Calculated properties

Formula; Symmetry; Case; Method; Remark; Result
alpha-Al2O3; R-3c; Mg on Al's site next to N on O's site, charge +3, spin 1/2, about C1 symmetry, nucleus: O with 1 N at 1.35 Å and 3 Al at 1.97 to 2.15 Å, 1.35 Å from the atom with the most spin; r2SCAN on HSE06 geometries; in a test radical the isotropic part was over 25% off the all-electron value; "isotropic ¹⁷O hyperfine coupling a -18.5 MHz; axial ¹⁷O hyperfine coupling b (A∥ = a + 2b) -19.6 MHz"
monoclinic HfO2; P21/c; Sr on Hf's site next to W on Hf's site, charge +1, spin 1/2, about C1 symmetry, nucleus: O with 1 O at 2.07 Å and 4 Hf at 2.21 to 2.49 Å, 2.07 Å from the atom with the most spin; DD-PBE0 on HSE06 geometries; this charge is never the stable one; "isotropic ¹⁷O hyperfine coupling a -77.7 MHz; axial ¹⁷O hyperfine coupling b (A∥ = a + 2b) -72.1 MHz; quadrupole coupling eQVzz/h of ¹⁷O -6.53 MHz; net spin on the atom (in its Voronoi cell) 0.440 electrons"
monoclinic ZrO2; P21/c; Mn on Zr's site, charge -1, spin 2, about C1 symmetry, nucleus: O with 2 Zr at 2.00 to 2.08 Å and 1 Mn at 2.18 Å, 2.18 Å from the atom with the most spin; HSE06; -; "isotropic ¹⁷O hyperfine coupling a -12.8 MHz; axial ¹⁷O hyperfine coupling b (A∥ = a + 2b) -1.87 MHz; quadrupole coupling eQVzz/h of ¹⁷O -1.14 MHz; field-gradient asymmetry η 0.35; net spin on the atom (in its Voronoi cell) 0.058 electrons; net s spin on the atom (in its PAW sphere) 0.006 electrons"